Calculated properties

α-titanium aluminum carbide 312, uniaxially strained by +1.5% along [0001] by DFT-r2SCAN -> DOS within ~0.4 eV of E<sub>F</sub> 0.299 states/eV per atom
ordered NbWS<sub>3.5</sub>Se<sub>0.5</sub> (space group P3m1, trigonal) by MS2 -> DOS within ~0.4 eV of E<sub>F</sub> 0.348 states/eV per atom
LiAuSb (space group P4<sub>2</sub>22, tetragonal) by r²SCAN+D3(BJ) -> DOS within ~0.4 eV of E<sub>F</sub> 0.382 states/eV per atom, ΔE vs. F-43m order 102.3 meV per atom
lautite (CuAsS) (space group Pnma) by r²SCAN+rVV10 -> DOS within ~0.4 eV of E<sub>F</sub> 0.073 states/eV per atom
Nb<sub>3</sub>Se<sub>4</sub> (space group P6<sub>3</sub>/m, hexagonal) by DFT-r2SCAN -> DOS within ~0.4 eV of E<sub>F</sub> 0.423 states/eV per atom, G<sub>H</sub> 46.15 GPa, Hill-averaged Young's modulus 115.3 GPa, stiffness matrix element C11 111.9 GPa, stiffness matrix element C12 37.58 GPa, stiffness matrix element C13 62.36 GPa
Co (space group Fm-3m), no spin by WC -> DOS within ~0.4 eV of E<sub>F</sub> 2.118 states/eV per atom
Co<sub>7</sub>Si<sub>4</sub> (space group P-6m2, hexagonal) by WC -> DOS within ~0.4 eV of E<sub>F</sub> 1.037 states/eV per atom, near-E<sub>F</sub> spin polarization -18.76 %, largest local spin magnetic moment μ<sub>spin</sub> 0.821 μB
Ir3Ge7-type molybdenum antimonide, at 2 GPa by PW91 (remark: doubtful) -> DOS within ~0.4 eV of E<sub>F</sub> 0.721 states/eV per atom
orthorhombic Pt10HgPbSi2 (space group Pmmm), -0.5% isotropic strain within the (100) plane by DFT-PBEsol -> DOS within ~0.4 eV of E<sub>F</sub> 0.438 states/eV per atom, E<sub>strain</sub> 0.600 meV per atom, average of the two in-plane principal stresses (tension taken as positive) -1.130 GPa
HfW<sub>3</sub>Mo<sub>2</sub>N<sub>6</sub> (space group C2/m, monoclinic), ε<sub>biax</sub> = -3.6% in the (001) plane, all other strains zero by DFT-PBE -> DOS within ~0.4 eV of E<sub>F</sub> 0.360 states/eV per atom, E<sub>strain</sub> 74.82 meV per atom, average of the two in-plane principal stresses (tension taken as positive) -33.86 GPa
TiVSi<sub>2</sub> (space group Pmm2, orthorhombic), under biaxial strain of +1.2% in the (010) plane by DFT-r2SCAN -> DOS within ~0.4 eV of E<sub>F</sub> 0.635 states/eV per atom, E<sub>strain</sub> 1.767 meV per atom, average of the two in-plane principal stresses (tension taken as positive) 1.958 GPa
niobium molybdenum rhenium sulfide NbMo2ReS8 (space group P-6m2, No. 187) by DFT (LDA) -> DOS within ~0.4 eV of E<sub>F</sub> 0.397 states/eV per atom, largest local spin magnetic moment μ<sub>spin</sub> 0.000 μB
TaHfC<sub>2</sub> (space group P-6m2, hexagonal) by DFT-r2SCAN -> DOS within ~0.4 eV of E<sub>F</sub> 0.339 states/eV per atom
TaNbC2 (space group P-6m2), P-6m2 order with 25% unlike pairs by DFT-PBE -> DOS within ~0.4 eV of E<sub>F</sub> 0.764 states/eV per atom
SnTeClI (space group Cm, monoclinic) by PBE+D3(BJ) -> DOS within ~0.4 eV of E<sub>F</sub> 0.220 states/eV per atom
ZrTaSi<sub>2</sub> (space group Pmc2<sub>1</sub>, orthorhombic) by DFT-r2SCAN -> DOS within ~0.4 eV of E<sub>F</sub> 0.400 states/eV per atom